Computed values

Compound; Case; Theory; Remark; Bader charge on the reacting O atom in the transition state [e]; Bader charge on the reacting Si atom in the transition state [e]; Bader charge on the reacting Hf atom in the transition state [e]; Bader charge on the reacting Cl atom in the transition state [e]
a-HfO₂ with a surface OH coverage of 6.7 per nm²; "reaction O-[C2H6ClSi]* + HfCl4 → O-HfCl3* + [C2H6ClSi]Cl at a full inhibitor layer of dichlorodimethylsilane (bound by SiMe2Cl2 + H* → SiC2H6Cl* + HCl; 3.3 per nm²), less one molecule per cell,, slab cell with a surface area of 1.19 nm²"; r²SCAN+rVV10; "an unconfirmed saddle; one patch of a glass that a learned potential made"; -1.33; 2.91; 2.54; -0.76